Relaxed structures from a DFT study of the reaction Si2Cl6* → 2 SiCl3* on Si-terminated NbSi2(10-12) precovered with 5.2 I per nm²

They can include metastable forms and reference structures, such as a clean host or a free molecule. Learned potentials proposed many of the starting structures, and made any amorphous part.

A slab (I8Nb27Si60), relaxed in rev-vdW-DF2 with the first 45 atoms held:
95
Lattice="14.3393 0 0 -4.658 10.7008 0 0 0 27.5" pbc="T T F"
Si 10.837 1.617 6
Si 6.56 2.243 6.037
Si -0.275 5.184 6
Si 9.787 5.81 6.037
Si 2.952 8.751 6
Si -1.325 9.377 6.037
Si 13.782 0.504 6.487
Si 2.67 4.071 6.487
Si 5.897 7.638 6.487
Nb 8.364 0.541 6.881
Si 4.105 1.081 6.863
Nb 11.592 4.108 6.881
Si 7.332 4.648 6.863
Nb 0.479 7.674 6.881
Si 10.559 8.215 6.863
Nb 0.284 2.986 7.313
Nb 3.511 6.553 7.313
Nb 6.738 10.12 7.313
Nb 1.702 0.082 7.744
Nb 4.929 3.648 7.744
Nb 8.156 7.215 7.744
Si 9.119 3.031 7.763
Si -1.993 6.598 7.763
Si 1.234 10.165 7.763
Si 12.238 1.901 8.138
Si 1.126 5.468 8.138
Si 4.353 9.035 8.138
Si 6.803 2.023 8.588
Si 2.526 2.649 8.626
Si 10.03 5.59 8.588
Si 5.753 6.216 8.626
Si -1.082 9.157 8.588
Si 8.981 9.783 8.626
Si 9.748 0.911 9.076
Si -1.364 4.478 9.076
Si 1.863 8.045 9.076
Nb 4.331 0.947 9.47
Si 0.071 1.487 9.451
Nb 7.558 4.514 9.47
Si 3.298 5.054 9.451
Nb 10.785 8.081 9.47
Si 6.525 8.621 9.451
Nb 10.589 3.393 9.901
Nb -0.523 6.96 9.901
Nb 2.704 10.526 9.901
Nb 12.012 0.502 10.287
Si 5.098 3.433 10.322
Nb 0.896 4.061 10.281
Si 8.32 7 10.326
Nb 4.13 7.639 10.285
Si -2.789 10.568 10.323
Si 8.225 2.299 10.703
Si 11.448 5.864 10.706
Si 0.34 9.426 10.707
Si 12.837 3.068 11.147
Si 1.718 6.616 11.123
Si 4.954 10.205 11.148
Si 2.687 2.412 11.24
Si 5.913 5.977 11.237
Si 9.142 9.545 11.24
Si 5.74 1.31 11.743
Si 8.962 4.877 11.749
Si -2.159 8.446 11.743
Nb 0.277 1.388 11.993
Nb 3.505 4.947 11.999
Nb 6.73 8.522 11.992
Si 10.473 1.857 12.175
Si -0.63 5.428 12.181
Si 2.604 8.996 12.184
Nb 3.351 0.209 12.438
Nb 6.58 3.772 12.435
Nb 9.801 7.341 12.442
Nb 8.008 0.817 12.838
Nb 11.231 4.378 12.841
Si 12.274 0.362 12.909
Si 1.138 3.885 12.91
Si 4.412 7.507 12.907
Nb 0.101 7.964 12.866
Si 4.231 2.748 13.101
Si 7.435 6.319 13.111
Si -3.668 9.894 13.111
Si 8.909 3.118 13.514
Si 2.06 6.455 13.526
Si -2.207 6.672 13.515
Si 1.03 10.264 13.515
Si -1.143 2.852 13.734
Si 5.369 10.05 13.735
I 3.171 1.52 15.118
I 6.357 5.074 15.126
I 9.606 8.662 15.11
I 6.945 0.472 15.561
I 10.152 4.028 15.559
I -0.984 7.602 15.589
I -0.682 2.251 16.174
I 5.787 9.403 16.17
